DFT results

Task: estimate the DFT-r2SCAN result for tetragonal MgAg2SiS4 (space group I-4).
Answer: density 3.80 g/cm³, energy above competing phases 5 meV/atom and cohesive energy 3.77 eV/atom

Q: What does DFT-HSE06 give for orthorhombic Sn11RhBiGe3O32 (space group Fmm2)?
A: The density is 7.07 g/cm³.

Task: estimate the DFT-r2SCAN result for Na2Be5O6 (space group P-4m2).
Answer: density 2.81 g/cm³, energy above competing phases 181 meV/atom and cohesive energy 5.39 eV/atom

Q: What does DFT-HSE06 give for monoclinic CoCu11Sr3RbO16 (space group C2/m)?
A: The density is 5.03 g/cm³ and the energy above competing phases is 34 meV/atom.